Simulation summary

tetragonal Mn3Ag2Zn5 intermetallic (P4/mmm) | MACE-MPA-0 (machine-learned potential) | formation energy -0.01 eV/atom
orthorhombic ordered CdSe0.5S0.25Te0.25 (Pmm2), -3% uniaxial strain along [100] | Stillinger-Weber (force field) | energy relative to the unstrained cell 5.946 meV/atom | uniaxial stress, positive in tension -2.263 GPa
hexagonal ZnSiN2 (zinc silicon nitride) (P-6m2), at 6 GPa | LDA | theoretical band gap 0.00 eV
orthorhombic cobalt palladium boride (CoPdB) (Ima2) | PBEsol | density of states within about 0.2 eV of the Fermi level 0.940 states/eV per atom | spin polarisation near the Fermi level -41.89 % | largest spin moment on one atom 0.636 μB